Calculated properties

We ran r²SCAN on a neutral magnesium vacancy in Mg2Si (space group No. 62) (Mg-rich growth conditions, 4c site at fractional coordinates (0.03, 0.25, 0.17)) and found that its E_f is 1.36 eV.

When a neutral platinum vacancy in CaLaPtGe2 (space group No. 12) (platinum chemical potential at its upper limit) is calculated with r²SCAN, the E_f is 2.33 eV.

When a neutral lanthanum vacancy in BaLa2ZnS5 (space group No. 140) (lanthanum chemical potential at its upper limit) is calculated with r²SCAN, the E_f is 8.52 eV.

We ran r²SCAN on a neutral N vacancy in InHf3N2 (space group P63/mmc) (N-rich) and found that its E_f is 3.73 eV.

We ran r²SCAN on a neutral germanium vacancy in alpha-quartz GeO2 (space group No. 152) (germanium chemical potential at its upper limit) and found that its E_f is 10.56 eV.

When a neutral Ti vacancy in HfTi3O8 (space group P-1) (site 2i at 0.23 0.79 0.52, Ti-rich) is calculated with r²SCAN, the E_f is 13.10 eV.

We ran r²SCAN on a neutral magnesium vacancy in geikielite (MgTiO3) (space group No. 148) (magnesium chemical potential at its upper limit) and found that its E_f is 9.28 eV.

We ran r²SCAN on a neutral Pt vacancy in Pt4B (space group R-3m) (site 6c at 0 0 0.09, Pt-rich) and found that its E_f is 0.81 eV.

We ran r²SCAN on a neutral O vacancy in Lu2Si2O7 (space group C2/m) (site 2c at 0 0 0.5, O-rich) and found that its E_f is 5.95 eV.

When a neutral arsenic vacancy in BeZnGe2As4 (space group No. 82) (arsenic chemical potential at its upper limit) is calculated with r²SCAN, the E_f is 2.39 eV.

We ran r²SCAN on a neutral gold vacancy in Ca5Au2 (space group No. 15) (gold chemical potential at its upper limit) and found that its E_f is 2.20 eV.

We ran r2SCAN+rVV10 on a neutral sulfur vacancy in CsEuSiS4 (space group No. 19) (4a site (0.07, 0.75, 0.86), S-rich conditions) and found that its E_f is 0.22 eV.